DFT results

## orthorhombic ZnGeN2, +1.5% uniaxial strain along [100]
DFT-r2SCAN results
conduction-band effective mass: 0.19 m0

## orthorhombic lanthanum cadmium oxide (La2CdO4) (Cmce)
LDA (VWN) results
conduction-band effective mass: 0.45 m0

## rhombohedral PbMnC2O6 (R-3m)
optB88-vdW results
conduction-band effective mass: 0.73 m0

## monoclinic tin selenide (SnSe) (P2_1/m)
rVV10 results
remark: doubtful
conduction-band effective mass: 0.13 m0

## rhombohedral indium thallium fluoride (InTlF6) (R-3), on the lattice of InRhF6
DFT-r2SCAN results
conduction-band effective mass: 0.50 m0

## trigonal zirconium platinum nickel silicide (Zr3Pt2NiSi3) (P3m1)
DFT-PBEsol results
conduction-band effective mass: 1.14 m0

## BaSc2B2O7 (Cmcm)
DFT-PBEsol results
conduction-band effective mass: 0.96 m0

## monoclinic Zn2Cd4Se3Te3 (Cm)
GLLB-SC results
conduction-band effective mass: 0.09 m0

## thiourea (CH4N2S) (Pnma), +2.4% uniaxial strain along [001]
DFT-r2SCAN results
conduction-band effective mass: 1.37 m0

## orthorhombic francium zirconium tin telluride (Fr8ZrSnTe8) (Amm2)
DFT-PBEsol results
conduction-band effective mass: 0.59 m0

## hexagonal cesium potassium palladium silicide (CsKPdSi2) (P-6m2)
HSE12 results
conduction-band effective mass: 0.36 m0

## tetragonal ScTaN2O (P4mm)
WC results
conduction-band effective mass: 0.30 m0

## Ba2Lu2O5 (C2/m)
vdW-DF2 results
conduction-band effective mass: 0.42 m0

## orthorhombic zirconium oxide (ZrO2) (Pca2_1), +1.5% shear strain between [010] and [100]
DFT-PBEsol results
remark: doubtful
conduction-band effective mass: 1.79 m0

## tetragonal intermetallic Ta2Pd2AlIn (P-4m2)
MS1 results
remark: doubtful
conduction-band effective mass: 0.31 m0

## hexagonal CaHgPH (P6_3mc)
MS-B86bl results
conduction-band effective mass: 0.13 m0